HfCoNiPt (Pmmm) by DFT-r2SCAN => electric field gradient V_zz at Hf 6.02 ×10²¹ V/m², unsigned quadrupole coupling constant (QCC) of Hf 490 MHz, highest zero-field quadrupole resonance frequency of the Hf nuclei 105 MHz
Ba2IrPtAl4 (Amm2), 193Ir Mössbauer spectrum by DFT-r2SCAN => quadrupole splitting (QS) at the Ir site 4.14 mm/s, electric field gradient V_zz at Ir 26.8 ×10²¹ V/m², EFG asymmetry (Ir) 0.07
interface of GaN with In0.25Al0.75N (substrate: GaN(10−10)) by HSE06+SOC => ΔE_c (In0.25Al0.75N relative to GaN) -0.013 eV, calculated band gap of In0.25Al0.75N 3.526 eV
2H delafossite AgAlO2, aluminum-site titanium, in equilibrium with the phases into which the crystal would decompose by r²SCAN with HSE06 band edges (remark: further charges may be stable) => formation energy with the Fermi level at midgap 0.89 eV
Mg5Au2Ga (Pbam) by DFT-r2SCAN => electric field gradient V_zz at Au -5.88 ×10²¹ V/m², EFG asymmetry (Au) 0.79, unsigned quadrupole coupling constant (QCC) of Au 77.8 MHz, highest zero-field quadrupole resonance frequency of the Au nuclei 42.7 MHz
Mg2HfO4 (C2/m), interstitial O by r²SCAN with HSE06 band edges (remark: further charges may be stable) => (2-/0) transition level above the valence band 2.39 eV, (2-/0) transition level below the conduction band 3.09 eV
Hg3FeO2F6 (R-3m) by DFT-HSE06 => max abs(m) in Fe atomic spheres 4.25 μB, max abs(m) in O atomic spheres 0.76 μB
Na3MnAs2 (Ibam) by r²SCAN+SOC => μ_orb of Mn (spins ∥ c) 0.021 μB, μ_orb of As (spins ∥ c) 0.020 μB, Mn orbital magnetic moment (spin quantization axis along a) 0.021 μB, As orbital magnetic moment (spin quantization axis along a) 0.011 μB
VCoRuAl (F-43m) by r²SCAN+SOC => μ_orb of Ru (spins ∥ c) 0.003 μB, Co orbital magnetic moment (spin quantization axis along a) 0.040 μB
SiN1.333 glass, carbon interstitial defect by DFT-HSE06 (remark: this method missed its lab check in oxides; a learned potential made the glass; only 3 of 6 sites gave a value) => standard deviation over sites of the vertical charge transition level above the VBM, charge +1 to +2 0.60 eV, standard deviation over sites of the vertical charge transition level above the VBM, charge 0 to -1 0.17 eV, standard deviation over sites of the vertical charge transition level above the VBM, charge -1 to 0 1.15 eV, standard deviation over sites of the vertical charge transition level above the VBM, charge -2 to -3 0.54 eV
La6NiOs2Br3 (C2/m), 189Os Mössbauer spectrum by r²SCAN+rVV10 => Os quadrupole coupling constant -11.58 mm/s, electric field gradient V_zz at Os -16.3 ×10²¹ V/m², EFG asymmetry (Os) 0.01
Pr3IrO7 (Cmcm), 193Ir Mössbauer spectrum by DFT-r2SCAN => quadrupole splitting (QS) at the Ir site -5.40 mm/s, electric field gradient V_zz at Ir -31.0 ×10²¹ V/m², EFG asymmetry (Ir) 0.91
HfTaMoO6 (P-31c) by r²SCAN+SOC => MAE density 0.32 MJ/m³, magneto-crystalline anisotropy energy E_MCA 0.22 meV per magnetic atom
L11 CoPt by DFT-r2SCAN => electric field gradient V_zz at Co 2.32 ×10²¹ V/m², unsigned quadrupole coupling constant (QCC) of Co 23.6 MHz, highest zero-field quadrupole resonance frequency of the Co nuclei 5.05 MHz, electric field gradient V_zz at Pt 1.53 ×10²¹ V/m², EFG asymmetry (Pt) 0.00
LaYSc (P4/nmm) by DFT-r2SCAN => highest zero-field quadrupole resonance frequency of the Sc nuclei 1.85 MHz
NaIr(SO4)2 (C2/m) by DFT-r2SCAN => electric field gradient V_zz at Ir 4.90 ×10²¹ V/m², EFG asymmetry (Ir) 0.45